Simulation summary

Within PBEsol, a single Al adatom on a pseudomorphic Al overlayer one atomic layer thick on Cu(111) (remark: not checked against measurements; the adatom is metastable, as it's lower once it enters or rearranges the surface; it may sink or react before it hops; the adatom is partly embedded, or the surface buckles under it; the added element's arrangement is assumed) is found to have a minimum activation energy for surface diffusion by hopping of 0.120 eV.

a single Cu adatom on Ru(0001) with Mn in a quarter of its top layer was studied in PBEsol (remark: not checked against measurements; the added element's arrangement is assumed), where its minimum activation energy for surface diffusion by hopping equals 0.182 eV.

a fluorine adatom on molybdenum (110) was studied in PBEsol (remark: the same calculation in r2SCAN+rVV10 missed its lab check on barriers), where its minimum activation energy for surface diffusion by hopping equals 0.031 eV and its activation energy for surface diffusion by hopping, second-lowest-barrier direction equals 0.317 eV.

an isolated Ir adatom on O-terminated TiN(111) (a full O monolayer in place of the next N layer) was studied in rev-vdW-DF2 (remark: the same calculation in r2SCAN+rVV10 missed its lab check on barriers; the adatom is metastable, as it's lower once it enters or rearranges the surface; it may sink or react before it hops; an idealized termination), where its minimum activation energy for surface diffusion by hopping equals 0.755 eV.

a single F adatom on Pd(111) was studied in r2SCAN+rVV10 (remark: this method missed its lab check on barriers; the slab's magnetism may be an artefact), where its minimum activation energy for surface diffusion by hopping equals 0.179 eV.

Within r2SCAN+rVV10, a single adatom of Cu on Co(0001) with one quarter of its top-layer sites taken by Ge (remark: not checked against measurements; the added element's arrangement is assumed) is found to have a minimum activation energy for surface diffusion by hopping of 0.312 eV.

a single Cu adatom on one layer of pseudomorphic Cu on Ta(110) was studied in RPBE (remark: not checked against measurements; the adatom is metastable, as it's lower once it enters or rearranges the surface; the adatom is partly embedded, or the surface buckles under it; the added element's arrangement is assumed), where its minimum activation energy for surface diffusion by hopping equals 0.054 eV and its exchange-mechanism migration barrier of the adatom at the surface equals 0.024 eV.

a chlorine adatom on titanium (0001) was studied in RPBE (remark: the same calculation in r2SCAN+rVV10 missed its lab check on barriers), where its minimum activation energy for surface diffusion by hopping equals 0.195 eV.